Relaxed structures from a DFT study of the etch step (*O)ZrF3 + HF(g) → *OH + ZrF4(g) (HF breaking the last Zr-O back bond; once the site has reacted with 2 HF; Zr in place of the reacting Si atom; the site also has a dative bond to *OH) on α-cristobalite SiO2(101) with 4.9 single silanols per nm²

They can include metastable forms, forms that only their symmetry keeps from distorting, and reference structures, such as a clean host or a free molecule. Many lattices were held, and may come from another functional. Learned potentials proposed many of the starting structures, and made any amorphous part.

A slab (4 F, 18 H, 63 O, 31 Si and 1 Zr atoms), relaxed in r2SCAN+rVV10 with the first 40 atoms held:
117
Lattice="12.8567 0 0 -2.0524 12.6918 0 0 0 25" pbc="T T F"
H 7.08 2.814 6
H 3.353 5.987 6
H -0.375 9.16 6
H 8.755 12.333 6
H 1.73 0.184 6.474
H 10.859 3.357 6.474
H 7.132 6.53 6.474
H 3.405 9.703 6.474
O 5.86 1.102 7.332
O 2.133 4.275 7.332
O 11.262 7.448 7.332
O 7.535 10.621 7.332
Si 6.589 2.542 7.355
Si 2.862 5.715 7.355
Si -0.866 8.888 7.355
Si 8.264 12.061 7.355
Si 2.254 0.295 7.843
O 9.267 0.518 7.774
Si 11.383 3.467 7.843
O 5.539 3.691 7.774
Si 7.656 6.64 7.843
O 1.812 6.864 7.774
Si 3.929 9.813 7.843
O 10.941 10.037 7.774
O 0 2.816 7.898
O 9.129 5.989 7.898
O 5.402 9.162 7.898
O 1.675 12.335 7.898
Si 5.232 0.017 8.345
O 2.383 1.84 8.29
Si 1.505 3.19 8.345
O 11.512 5.013 8.29
Si 10.634 6.363 8.345
O 7.785 8.186 8.29
Si 6.907 9.536 8.345
O 4.058 11.358 8.29
O 7.806 2.577 8.414
O 4.078 5.75 8.414
O 0.351 8.923 8.414
O 9.481 12.096 8.414
Si 5.378 4.897 8.846
Si 9.097 1.712 8.851
O 10.406 2.658 8.869
O 6.678 5.855 8.862
Si 1.646 8.061 8.854
O 2.951 9.023 8.865
Si 10.781 11.238 8.858
O -0.766 12.189 8.863
O 5.253 0.622 9.847
O 1.596 3.862 9.806
O 10.667 7.029 9.812
O 6.948 10.17 9.832
O 8.828 1.084 10.336
O 5.212 4.315 10.341
O 1.437 7.463 10.335
O 10.58 10.705 10.364
H 5.595 11.99 10.996
O 0.277 2.146 11.214
Si 4.639 0.481 11.333
Si 0.966 3.602 11.266
O 9.162 5.466 11.251
Si 10.036 6.825 11.284
Si 6.384 9.921 11.315
O 5.471 8.603 11.365
O 3.599 1.666 11.636
O -0.108 4.761 11.58
O 9.078 8.067 11.645
O 2.015 11.701 11.556
O 5.478 11.285 11.656
O 10.976 0.725 11.804
Si 9.527 1.424 11.779
Si 5.758 4.544 11.85
O 9.698 3.02 11.933
Si 1.972 7.627 11.856
O -0.213 10.304 11.948
Si -1.701 10.916 11.872
O 7.216 3.855 12.031
O 3.458 6.999 11.98
O 5.878 6.11 12.219
Si 12.466 1.143 12.295
Si 8.764 4.293 12.292
O 2.106 9.183 12.254
O -1.584 12.469 12.292
O 5.92 0.709 12.378
H 6.262 1.619 12.411
O 2.119 3.672 12.401
O 11.226 6.762 12.371
Si 4.96 7.433 12.391
O 7.525 9.957 12.438
Si 1.289 10.557 12.475
Si -0.338 5.867 12.747
Si 3.422 2.809 12.801
O 4.754 3.736 12.822
O 0.958 6.838 12.834
Si 8.887 9.15 12.842
O 10.153 10.146 12.873
O 8.627 0.857 12.994
O 12.46 1.931 13.707
O 8.92 4.751 13.828
Zr 5.281 12.181 13.82
O 5.136 7.947 13.912
F 4.101 10.586 13.893
O 1.253 11.013 14.021
O -0.693 5.13 14.147
H 4.72 8.796 14.13
H 9.805 4.888 14.19
H 9.505 1.345 14.304
H 11.731 1.741 14.326
O 3.18 2.165 14.253
H -0.318 4.251 14.287
O 8.746 8.485 14.297
H 2.072 10.882 14.511
H 7.885 8.156 14.576
H 3.922 1.828 14.763
F 6.617 11.415 14.927
F 10.109 1.631 14.987
F 6.377 0.592 15.057

A slab (4 F, 18 H, 63 O, 31 Si and 1 Zr atoms), relaxed in r2SCAN+rVV10 with the first 40 atoms held:
117
Lattice="12.8567 0 0 -2.0524 12.6918 0 0 0 25" pbc="T T F"
H 7.08 2.814 6
H 3.353 5.987 6
H -0.375 9.16 6
H 8.755 12.333 6
H 1.73 0.184 6.474
H 10.859 3.357 6.474
H 7.132 6.53 6.474
H 3.405 9.703 6.474
O 5.86 1.102 7.332
O 2.133 4.275 7.332
O 11.262 7.448 7.332
O 7.535 10.621 7.332
Si 6.589 2.542 7.355
Si 2.862 5.715 7.355
Si -0.866 8.888 7.355
Si 8.264 12.061 7.355
Si 2.254 0.295 7.843
O 9.267 0.518 7.774
Si 11.383 3.467 7.843
O 5.539 3.691 7.774
Si 7.656 6.64 7.843
O 1.812 6.864 7.774
Si 3.929 9.813 7.843
O 10.941 10.037 7.774
O 0 2.816 7.898
O 9.129 5.989 7.898
O 5.402 9.162 7.898
O 1.675 12.335 7.898
Si 5.232 0.017 8.345
O 2.383 1.84 8.29
Si 1.505 3.19 8.345
O 11.512 5.013 8.29
Si 10.634 6.363 8.345
O 7.785 8.186 8.29
Si 6.907 9.536 8.345
O 4.058 11.358 8.29
O 7.806 2.577 8.414
O 4.078 5.75 8.414
O 0.351 8.923 8.414
O 9.481 12.096 8.414
Si 5.377 4.894 8.842
Si 9.104 1.713 8.855
O 10.406 2.666 8.866
O 6.678 5.851 8.863
Si 1.65 8.063 8.858
O 2.951 9.028 8.862
Si 10.78 11.238 8.852
O -0.768 12.19 8.865
O 5.233 0.642 9.832
O 1.572 3.864 9.809
O 10.654 7.027 9.813
O 6.924 10.172 9.835
O 8.892 1.084 10.347
O 5.199 4.278 10.322
O 10.568 10.686 10.348
O 1.478 7.485 10.353
H 5.702 12.102 10.989
O 0.155 2.218 11.216
Si 4.627 0.559 11.319
Si 0.905 3.647 11.259
O 9.101 5.532 11.289
Si 10.002 6.876 11.28
Si 6.358 10.001 11.337
O 5.458 8.673 11.433
O 3.547 1.723 11.568
O -0.129 4.842 11.568
O 9.061 8.141 11.603
O 5.476 11.395 11.621
O 2.054 11.783 11.664
Si 9.508 1.465 11.832
Si 5.722 4.549 11.831
Si -1.688 10.919 11.839
O 9.677 3.072 11.906
Si 1.989 7.688 11.884
O -0.196 10.315 11.895
O 10.959 0.787 11.994
O 7.177 3.845 12.035
H 6.438 1.694 12.107
O 5.876 6.122 12.12
O 3.467 7.06 12.072
O -1.551 12.489 12.194
O 5.919 0.897 12.308
Si 12.494 1.151 12.323
Si 8.721 4.321 12.288
O 2.115 9.25 12.261
O 2.048 3.688 12.411
O 11.19 6.826 12.371
Si 4.999 7.452 12.422
O 7.535 10.058 12.429
Si 1.273 10.607 12.502
Si -0.36 5.948 12.737
Si 3.373 2.837 12.759
O 4.68 3.794 12.81
O 0.937 6.912 12.838
Si 8.877 9.213 12.814
O 10.169 10.184 12.869
O 8.494 0.944 12.95
O -0.205 1.811 13.801
O 8.866 4.718 13.846
F 4.603 10.365 13.768
Zr 5.062 12.277 13.801
O 5.307 7.829 13.959
O 1.13 11.028 14.043
O -0.735 5.218 14.138
H 7.942 1.863 14.2
O 3.107 2.118 14.183
H 9.74 4.956 14.183
H 5.021 8.724 14.211
H 0.608 1.609 14.281
O 8.714 8.515 14.254
H -0.297 4.387 14.353
H 7.857 8.134 14.476
H 1.89 11.463 14.465
H 3.811 1.588 14.581
F 3.305 12.54 14.671
F 7.19 1.762 14.796
F 6.273 11.959 15.221

A slab (4 F, 18 H, 63 O, 31 Si and 1 Zr atoms), relaxed in r2SCAN+rVV10 with the first 40 atoms held:
117
Lattice="12.8567 0 0 -2.0524 12.6918 0 0 0 25" pbc="T T F"
H 7.08 2.814 6
H 3.353 5.987 6
H -0.375 9.16 6
H 8.755 12.333 6
H 1.73 0.184 6.474
H 10.859 3.357 6.474
H 7.132 6.53 6.474
H 3.405 9.703 6.474
O 5.86 1.102 7.332
O 2.133 4.275 7.332
O 11.262 7.448 7.332
O 7.535 10.621 7.332
Si 6.589 2.542 7.355
Si 2.862 5.715 7.355
Si -0.866 8.888 7.355
Si 8.264 12.061 7.355
Si 2.254 0.295 7.843
O 9.267 0.518 7.774
Si 11.383 3.467 7.843
O 5.539 3.691 7.774
Si 7.656 6.64 7.843
O 1.812 6.864 7.774
Si 3.929 9.813 7.843
O 10.941 10.037 7.774
O 0 2.816 7.898
O 9.129 5.989 7.898
O 5.402 9.162 7.898
O 1.675 12.335 7.898
Si 5.232 0.017 8.345
O 2.383 1.84 8.29
Si 1.505 3.19 8.345
O 11.512 5.013 8.29
Si 10.634 6.363 8.345
O 7.785 8.186 8.29
Si 6.907 9.536 8.345
O 4.058 11.358 8.29
O 7.806 2.577 8.414
O 4.078 5.75 8.414
O 0.351 8.923 8.414
O 9.481 12.096 8.414
Si 5.379 4.895 8.847
Si 10.775 11.237 8.847
Si 9.102 1.713 8.854
O 10.407 2.664 8.869
O 6.679 5.853 8.864
Si 1.65 8.063 8.859
O 2.951 9.028 8.863
O -0.771 12.187 8.865
O 5.262 0.634 9.842
O 1.579 3.849 9.816
O 10.668 7.022 9.815
O 6.923 10.185 9.824
O 8.873 1.089 10.345
O 5.21 4.302 10.338
O 10.515 10.668 10.328
O 1.494 7.48 10.354
H 5.54 11.982 11.048
O 0.218 2.164 11.238
Si 4.648 0.498 11.328
Si 0.945 3.605 11.277
O 9.184 5.441 11.262
Si 10.04 6.812 11.285
Si 6.431 9.96 11.339
O 5.563 8.618 11.46
O 1.978 11.742 11.541
O 3.607 1.69 11.621
O -0.103 4.78 11.61
O 9.068 8.04 11.65
O -0.18 10.229 11.717
O 5.457 11.264 11.697
Si 9.535 1.407 11.813
Si 5.761 4.537 11.845
Si -1.661 10.849 11.788
O 10.993 0.725 11.906
Si 2.02 7.672 11.881
O 9.703 3.003 11.984
O 7.214 3.827 12.023
O 3.508 7.059 12.053
H 6.399 1.613 12.234
O 5.901 6.096 12.201
O -1.518 12.414 12.175
Si 12.521 1.071 12.296
Si 8.759 4.277 12.303
O 2.127 9.228 12.285
O 5.947 0.759 12.351
O 2.098 3.654 12.417
O 11.235 6.783 12.369
O 7.657 10.06 12.362
Si 1.241 10.573 12.418
Si 5.03 7.44 12.455
Si 3.426 2.818 12.789
O 4.739 3.762 12.831
Si -0.316 5.915 12.753
O 0.989 6.867 12.835
Si 8.937 9.165 12.817
O 10.262 10.086 12.858
O 8.591 0.809 12.965
O -0.253 1.685 13.801
O 8.886 4.756 13.839
F 3.468 11.222 13.766
O 0.873 11.027 13.923
Zr 5.156 12.206 13.862
O 5.262 7.87 13.989
O 3.18 2.144 14.239
H 9.761 4.977 14.184
O -0.691 5.226 14.176
H 5.278 8.81 14.236
H 0.49 1.399 14.345
O 8.736 8.54 14.285
H 9.288 0.619 14.424
H -0.202 4.445 14.451
H 7.876 8.173 14.515
F 5.856 10.489 14.476
H 1.645 11.192 14.475
H 3.947 1.874 14.756
F 6.41 0.696 15.147
F 9.084 0.083 15.203

A slab (4 F, 18 H, 63 O, 31 Si and 1 Zr atoms), relaxed in r2SCAN+rVV10 with the first 40 atoms held:
117
Lattice="12.8567 0 0 -2.0524 12.6918 0 0 0 25" pbc="T T F"
H 7.08 2.814 6
H 3.353 5.987 6
H -0.375 9.16 6
H 8.755 12.333 6
H 1.73 0.184 6.474
H 10.859 3.357 6.474
H 7.132 6.53 6.474
H 3.405 9.703 6.474
O 5.86 1.102 7.332
O 2.133 4.275 7.332
O 11.262 7.448 7.332
O 7.535 10.621 7.332
Si 6.589 2.542 7.355
Si 2.862 5.715 7.355
Si -0.866 8.888 7.355
Si 8.264 12.061 7.355
Si 2.254 0.295 7.843
O 9.267 0.518 7.774
Si 11.383 3.467 7.843
O 5.539 3.691 7.774
Si 7.656 6.64 7.843
O 1.812 6.864 7.774
Si 3.929 9.813 7.843
O 10.941 10.037 7.774
O 0 2.816 7.898
O 9.129 5.989 7.898
O 5.402 9.162 7.898
O 1.675 12.335 7.898
Si 5.232 0.017 8.345
O 2.383 1.84 8.29
Si 1.505 3.19 8.345
O 11.512 5.013 8.29
Si 10.634 6.363 8.345
O 7.785 8.186 8.29
Si 6.907 9.536 8.345
O 4.058 11.358 8.29
O 7.806 2.577 8.414
O 4.078 5.75 8.414
O 0.351 8.923 8.414
O 9.481 12.096 8.414
Si 9.102 1.715 8.847
Si 10.778 11.235 8.846
O 10.409 2.663 8.87
Si 5.379 4.895 8.852
O 6.679 5.854 8.863
Si 1.647 8.063 8.856
O 2.951 9.025 8.865
O -0.773 12.191 8.864
O 5.269 0.626 9.84
O 1.601 3.862 9.811
O 10.677 7.049 9.804
O 6.873 10.184 9.824
O 5.237 4.292 10.343
O 1.455 7.476 10.342
O 10.542 10.655 10.327
O 8.907 1.097 10.354
H 5.445 11.913 11.103
O 0.361 2.12 11.241
Si 4.726 0.423 11.344
Si 1.042 3.58 11.295
O 9.297 5.438 11.277
Si 10.129 6.822 11.304
Si 6.509 9.958 11.379
O 2.142 11.629 11.542
O 5.749 8.568 11.593
O -0.087 10.195 11.62
Si 9.674 1.431 11.747
O 3.658 1.563 11.711
O -0.039 4.704 11.686
O 11.106 0.721 11.833
Si 5.839 4.484 11.838
O 3.594 7.012 11.815
Si 2.095 7.613 11.83
O 9.148 8.009 11.753
Si -1.568 10.81 11.758
O 5.493 11.225 11.784
O 9.814 3.009 11.974
O 7.318 3.822 11.962
O 7.837 10.184 12.243
O -1.416 12.37 12.154
O 6.062 0.644 12.315
Si 12.636 1.028 12.279
Si 8.844 4.274 12.297
O 5.935 6.029 12.255
O 11.372 6.791 12.331
O 2.201 9.152 12.295
O 2.235 3.636 12.393
Si 1.312 10.496 12.382
Si 5.045 7.372 12.455
H 6.219 1.559 12.6
Si 3.513 2.753 12.822
O 4.885 3.614 12.818
Si -0.219 5.896 12.775
O 1.135 6.777 12.831
Si 9.01 9.219 12.823
O 10.402 10.043 12.862
O 8.753 0.81 12.975
H 9.21 0.822 13.845
O -0.196 1.615 13.791
O 8.945 4.702 13.844
O 0.912 10.978 13.865
O 4.93 7.75 14.005
Zr 5.146 12.062 13.957
H 9.802 4.951 14.214
O -0.641 5.302 14.225
F 5.891 10.205 14.224
F 3.476 11.087 14.237
O 3.243 2.153 14.297
H 5.161 8.664 14.255
O 8.619 8.682 14.286
H 0.535 1.346 14.358
H 1.678 11.094 14.446
H -0.063 4.663 14.65
H 7.836 9.074 14.691
H 4.002 1.798 14.779
F 6.273 0.847 14.863
F 6.598 12.478 15.208

A slab (4 F, 18 H, 63 O, 31 Si and 1 Zr atoms), relaxed in r2SCAN+rVV10 with the first 40 atoms held:
117
Lattice="12.8567 0 0 -2.0524 12.6918 0 0 0 25" pbc="T T F"
H 7.08 2.814 6
H 3.353 5.987 6
H -0.375 9.16 6
H 8.755 12.333 6
H 1.73 0.184 6.474
H 10.859 3.357 6.474
H 7.132 6.53 6.474
H 3.405 9.703 6.474
O 5.86 1.102 7.332
O 2.133 4.275 7.332
O 11.262 7.448 7.332
O 7.535 10.621 7.332
Si 6.589 2.542 7.355
Si 2.862 5.715 7.355
Si -0.866 8.888 7.355
Si 8.264 12.061 7.355
Si 2.254 0.295 7.843
O 9.267 0.518 7.774
Si 11.383 3.467 7.843
O 5.539 3.691 7.774
Si 7.656 6.64 7.843
O 1.812 6.864 7.774
Si 3.929 9.813 7.843
O 10.941 10.037 7.774
O 0 2.816 7.898
O 9.129 5.989 7.898
O 5.402 9.162 7.898
O 1.675 12.335 7.898
Si 5.232 0.017 8.345
O 2.383 1.84 8.29
Si 1.505 3.19 8.345
O 11.512 5.013 8.29
Si 10.634 6.363 8.345
O 7.785 8.186 8.29
Si 6.907 9.536 8.345
O 4.058 11.358 8.29
O 7.806 2.577 8.414
O 4.078 5.75 8.414
O 0.351 8.923 8.414
O 9.481 12.096 8.414
Si 9.099 1.713 8.848
Si 5.38 4.896 8.849
O 10.407 2.66 8.865
O 6.677 5.857 8.861
Si 1.644 8.061 8.851
O 2.952 9.02 8.866
Si 10.782 11.239 8.855
O -0.767 12.192 8.864
O 5.255 0.628 9.846
O 1.581 3.847 9.814
O 10.669 7.028 9.814
O 6.938 10.148 9.845
O 8.839 1.077 10.321
O 5.227 4.314 10.345
O 1.408 7.467 10.329
O 10.598 10.692 10.358
H 5.633 12 11.015
Si 4.625 0.486 11.324
O 0.203 2.187 11.262
Si 0.945 3.615 11.276
O 9.151 5.478 11.258
Si 10.025 6.836 11.28
Si 6.376 9.922 11.336
O 5.463 8.607 11.42
O 2.005 11.703 11.538
O 3.574 1.666 11.615
O -0.106 4.799 11.578
O 9.071 8.084 11.632
O 5.475 11.291 11.663
O 10.955 0.7 11.819
Si 9.517 1.426 11.777
Si 1.972 7.628 11.839
O 9.705 3.024 11.897
Si 5.756 4.546 11.862
O 3.444 6.971 11.919
Si -1.686 10.919 11.862
O -0.201 10.3 11.97
O 7.217 3.868 12.066
O 5.855 6.108 12.241
O 2.133 9.184 12.233
Si 12.439 1.127 12.313
Si 8.775 4.289 12.292
O -1.574 12.477 12.261
O 5.882 0.714 12.398
H 6.279 1.603 12.373
O 2.103 3.673 12.407
O 11.208 6.788 12.382
Si 4.922 7.421 12.413
O 7.526 9.969 12.457
Si 1.311 10.553 12.467
Si -0.345 5.9 12.743
Si 3.408 2.802 12.789
O 4.742 3.723 12.814
O 0.948 6.872 12.84
Si 8.891 9.165 12.831
O 8.546 0.877 12.922
O 10.165 10.155 12.864
O 12.434 1.862 13.758
O 8.999 4.727 13.828
Zr 5.302 12.26 13.819
O 4.973 7.901 13.945
F 4.209 10.6 13.95
O 1.321 11.002 14.018
H 9.91 4.839 14.133
O -0.712 5.162 14.145
H 4.67 8.8 14.138
O 3.168 2.148 14.239
H -0.324 4.293 14.306
O 8.648 8.5 14.275
H 12.076 1.315 14.475
H 2.154 10.854 14.48
H 3.913 1.785 14.727
H 9.399 8.274 14.827
F 6.754 11.617 14.957
F 6.369 0.614 15.081
H 8.253 12.132 15.062
F 9.144 12.459 15.075

A slab (4 F, 18 H, 63 O, 31 Si and 1 Zr atoms), relaxed in r2SCAN+rVV10 with the first 40 atoms held:
117
Lattice="12.8567 0 0 -2.0524 12.6918 0 0 0 25" pbc="T T F"
H 7.08 2.814 6
H 3.353 5.987 6
H -0.375 9.16 6
H 8.755 12.333 6
H 1.73 0.184 6.474
H 10.859 3.357 6.474
H 7.132 6.53 6.474
H 3.405 9.703 6.474
O 5.86 1.102 7.332
O 2.133 4.275 7.332
O 11.262 7.448 7.332
O 7.535 10.621 7.332
Si 6.589 2.542 7.355
Si 2.862 5.715 7.355
Si -0.866 8.888 7.355
Si 8.264 12.061 7.355
Si 2.254 0.295 7.843
O 9.267 0.518 7.774
Si 11.383 3.467 7.843
O 5.539 3.691 7.774
Si 7.656 6.64 7.843
O 1.812 6.864 7.774
Si 3.929 9.813 7.843
O 10.941 10.037 7.774
O 0 2.816 7.898
O 9.129 5.989 7.898
O 5.402 9.162 7.898
O 1.675 12.335 7.898
Si 5.232 0.017 8.345
O 2.383 1.84 8.29
Si 1.505 3.19 8.345
O 11.512 5.013 8.29
Si 10.634 6.363 8.345
O 7.785 8.186 8.29
Si 6.907 9.536 8.345
O 4.058 11.358 8.29
O 7.806 2.577 8.414
O 4.078 5.75 8.414
O 0.351 8.923 8.414
O 9.481 12.096 8.414
Si 5.377 4.896 8.848
Si 9.105 1.715 8.855
O 10.408 2.667 8.866
O 6.677 5.853 8.864
Si 1.645 8.061 8.853
O 2.951 9.022 8.865
Si 10.781 11.238 8.854
O -0.767 12.19 8.864
O 5.255 0.625 9.848
O 1.567 3.865 9.806
O 10.653 7.023 9.815
O 6.932 10.156 9.84
O 8.892 1.098 10.345
O 5.193 4.311 10.341
O 1.424 7.468 10.334
O 10.581 10.687 10.353
H 5.596 11.988 11.019
O 0.166 2.174 11.188
Si 0.897 3.613 11.247
Si 4.586 0.462 11.306
O 9.11 5.484 11.258
Si 9.997 6.836 11.277
Si 6.344 9.91 11.317
O 5.439 8.583 11.366
O 1.931 11.686 11.475
O 3.538 1.652 11.582
O -0.157 4.785 11.571
O 9.051 8.094 11.618
O 5.428 11.266 11.649
Si 9.491 1.454 11.838
Si 5.711 4.528 11.861
Si 1.944 7.629 11.861
Si -1.722 10.906 11.864
O 10.946 0.778 11.994
O 9.66 3.051 11.986
O 3.421 6.989 11.995
O -0.249 10.27 11.994
O 7.171 3.853 12.055
O 5.826 6.09 12.242
O -1.571 12.472 12.233
Si 12.482 1.143 12.32
Si 8.712 4.321 12.315
O 2.09 9.185 12.261
O 5.812 0.667 12.415
H 6.243 1.538 12.384
O 2.053 3.657 12.383
O 11.178 6.78 12.375
Si 4.924 7.425 12.405
O 7.476 9.95 12.452
Si 1.268 10.559 12.458
Si -0.385 5.886 12.744
Si 3.356 2.785 12.752
O 4.689 3.704 12.811
O 0.914 6.852 12.832
Si 8.853 9.158 12.834
O 8.473 0.861 12.918
O 10.099 10.183 12.862
O -0.222 1.854 13.776
O 8.847 4.817 13.841
Zr 5.27 12.209 13.829
O 5.103 7.944 13.921
F 4.139 10.566 13.92
O 1.31 11.084 13.985
O -0.743 5.152 14.144
H 4.716 8.811 14.128
O 3.042 2.106 14.186
H 9.723 5.025 14.193
H 0.568 1.639 14.287
H -0.411 4.258 14.291
O 8.748 8.472 14.279
H 2.118 10.866 14.466
H 7.909 8.125 14.593
H 3.736 1.642 14.666
F 6.652 11.45 14.945
F 6.329 0.557 15.088
H 7.892 11.101 16.053
F 8.56 10.915 16.676

A slab (18 H, 63 O and 31 Si atoms), relaxed in r2SCAN+rVV10 with the first 40 atoms held:
112
Lattice="12.8567 0 0 -2.0524 12.6918 0 0 0 25" pbc="T T F"
H 7.08 2.814 6
H 3.353 5.987 6
H -0.375 9.16 6
H 8.755 12.333 6
H 1.73 0.184 6.474
H 10.859 3.357 6.474
H 7.132 6.53 6.474
H 3.405 9.703 6.474
O 5.86 1.102 7.332
O 2.133 4.275 7.332
O 11.262 7.448 7.332
O 7.535 10.621 7.332
Si 6.589 2.542 7.355
Si 2.862 5.715 7.355
Si -0.866 8.888 7.355
Si 8.264 12.061 7.355
Si 2.254 0.295 7.843
O 9.267 0.518 7.774
Si 11.383 3.467 7.843
O 5.539 3.691 7.774
Si 7.656 6.64 7.843
O 1.812 6.864 7.774
Si 3.929 9.813 7.843
O 10.941 10.037 7.774
O 0 2.816 7.898
O 9.129 5.989 7.898
O 5.402 9.162 7.898
O 1.675 12.335 7.898
Si 5.232 0.017 8.345
O 2.383 1.84 8.29
Si 1.505 3.19 8.345
O 11.512 5.013 8.29
Si 10.634 6.363 8.345
O 7.785 8.186 8.29
Si 6.907 9.536 8.345
O 4.058 11.358 8.29
O 7.806 2.577 8.414
O 4.078 5.75 8.414
O 0.351 8.923 8.414
O 9.481 12.096 8.414
Si 9.109 1.722 8.841
Si 10.779 11.238 8.845
O 10.408 2.678 8.867
Si 5.378 4.893 8.853
O 6.682 5.844 8.865
Si 1.648 8.067 8.85
O 2.955 9.017 8.867
O -0.772 12.19 8.866
O 5.282 0.624 9.845
O 1.54 3.847 9.816
O 10.65 7.002 9.827
O 6.917 10.153 9.836
O 8.949 1.13 10.341
O 5.183 4.308 10.346
O 1.415 7.507 10.346
O 10.554 10.658 10.332
O 0.102 2.161 11.21
O 5.577 8.381 11.247
Si 4.575 0.436 11.284
Si 0.869 3.589 11.253
O 9.146 5.412 11.272
Si 9.989 6.796 11.283
Si 6.27 9.85 11.289
O 1.798 11.68 11.334
O 3.449 1.6 11.47
O -0.169 4.777 11.582
O 9.014 8.029 11.626
O 5.106 10.897 11.695
Si 9.492 1.42 11.83
Si 11.098 10.859 11.84
Si 5.665 4.443 11.887
Si 1.935 7.661 11.87
O 3.409 7.025 12.001
O -0.302 10.181 11.991
H 5.406 11.75 12.041
O 7.151 3.828 12.078
O 10.923 0.761 12.159
O 9.608 2.991 12.151
O -1.592 12.426 12.205
O 2.058 9.211 12.331
Si 12.492 1.111 12.357
O 2.019 3.61 12.393
Si 8.673 4.302 12.354
O 5.758 5.985 12.352
O 11.165 6.766 12.393
Si 4.947 7.376 12.354
O 7.449 9.953 12.396
Si 1.217 10.592 12.37
O 5.581 0.605 12.537
H 6.504 0.889 12.471
Si 3.31 2.673 12.682
Si -0.383 5.888 12.745
O 8.349 0.679 12.758
O 4.624 3.61 12.802
O 0.906 6.865 12.834
Si 8.794 9.143 12.789
O 10.06 10.149 12.85
H 8.558 0.56 13.69
O -0.114 1.773 13.825
O 5.138 8.003 13.846
O 1.31 11.297 13.842
O 8.798 4.862 13.867
H 4.789 8.888 13.987
H 0.81 1.752 14.125
O 2.944 1.905 14.076
H 3.394 1.065 14.234
H 9.678 5.101 14.185
O -0.716 5.161 14.161
H -0.374 4.27 14.295
O 8.662 8.49 14.262
H 7.863 7.983 14.442
H 1.021 10.772 14.593

A slab (4 F, 18 H, 63 O, 31 Si and 1 Zr atoms), relaxed in r2SCAN+rVV10 with the first 40 atoms held:
117
Lattice="12.8567 0 0 -2.0524 12.6918 0 0 0 25" pbc="T T F"
H 7.08 2.814 6
H 3.353 5.987 6
H -0.375 9.16 6
H 8.755 12.333 6
H 1.73 0.184 6.474
H 10.859 3.357 6.474
H 7.132 6.53 6.474
H 3.405 9.703 6.474
O 5.86 1.102 7.332
O 2.133 4.275 7.332
O 11.262 7.448 7.332
O 7.535 10.621 7.332
Si 6.589 2.542 7.355
Si 2.862 5.715 7.355
Si -0.866 8.888 7.355
Si 8.264 12.061 7.355
Si 2.254 0.295 7.843
O 9.267 0.518 7.774
Si 11.383 3.467 7.843
O 5.539 3.691 7.774
Si 7.656 6.64 7.843
O 1.812 6.864 7.774
Si 3.929 9.813 7.843
O 10.941 10.037 7.774
O 0 2.816 7.898
O 9.129 5.989 7.898
O 5.402 9.162 7.898
O 1.675 12.335 7.898
Si 5.232 0.017 8.345
O 2.383 1.84 8.29
Si 1.505 3.19 8.345
O 11.512 5.013 8.29
Si 10.634 6.363 8.345
O 7.785 8.186 8.29
Si 6.907 9.536 8.345
O 4.058 11.358 8.29
O 7.806 2.577 8.414
O 4.078 5.75 8.414
O 0.351 8.923 8.414
O 9.481 12.096 8.414
Si 5.378 4.896 8.847
Si 10.775 11.236 8.846
Si 9.103 1.713 8.854
O 10.407 2.664 8.869
O 6.679 5.853 8.864
Si 1.65 8.063 8.859
O 2.951 9.028 8.863
O -0.771 12.187 8.865
O 5.262 0.634 9.842
O 1.579 3.852 9.815
O 10.665 7.022 9.815
O 6.921 10.185 9.824
O 8.879 1.091 10.347
O 5.209 4.303 10.339
O 10.514 10.667 10.327
O 1.493 7.48 10.354
H 5.543 11.986 11.047
O 0.212 2.166 11.23
Si 4.644 0.499 11.327
Si 0.94 3.606 11.273
O 9.178 5.444 11.264
Si 10.037 6.814 11.286
Si 6.428 9.963 11.338
O 5.559 8.621 11.461
O 1.974 11.743 11.541
O 3.604 1.692 11.617
O -0.108 4.781 11.606
O 9.067 8.044 11.65
O -0.183 10.231 11.719
O 5.455 11.268 11.694
Si 9.533 1.412 11.819
Si 5.757 4.539 11.846
Si -1.664 10.851 11.787
O 10.991 0.733 11.928
Si 2.016 7.672 11.882
O 9.699 3.008 11.988
O 7.209 3.829 12.026
O 3.504 7.06 12.055
H 6.394 1.613 12.238
O 5.897 6.098 12.202
O -1.52 12.417 12.17
Si 12.524 1.076 12.297
Si 8.753 4.282 12.306
O 2.122 9.228 12.285
O 5.94 0.76 12.353
O 2.092 3.655 12.414
O 11.231 6.783 12.37
O 7.654 10.064 12.361
Si 1.239 10.574 12.418
Si 5.026 7.442 12.456
Si 3.42 2.82 12.785
O 4.733 3.764 12.831
Si -0.32 5.913 12.752
O 0.985 6.866 12.835
Si 8.934 9.169 12.817
O 10.258 10.091 12.859
O 8.583 0.813 12.967
O -0.228 1.694 13.8
O 8.879 4.762 13.841
F 3.468 11.212 13.759
O 0.872 11.028 13.924
Zr 5.151 12.206 13.861
O 5.26 7.872 13.99
O 3.167 2.145 14.234
H 9.754 4.983 14.187
O -0.693 5.221 14.173
H 5.276 8.813 14.238
H 0.535 1.428 14.325
O 8.732 8.545 14.285
H 9.279 0.626 14.429
H -0.212 4.431 14.439
H 7.872 8.176 14.514
F 5.859 10.492 14.472
H 1.644 11.185 14.479
H 3.931 1.866 14.751
F 6.395 0.685 15.149
F 9.074 0.091 15.208
